{"compound": "GaBAs2", "space_group": "R3m", "system": "at 5 GPa", "method": "r²SCAN", "volumetric strain [%]": -4.728}